[hybrid DFT (HSE06)] lithium technetium oxide (Li₅TcO₆) (C2/m, monoclinic): calculated smallest direct gap = 2.70 eV, calculated band gap including spin-orbit coupling = 2.57 eV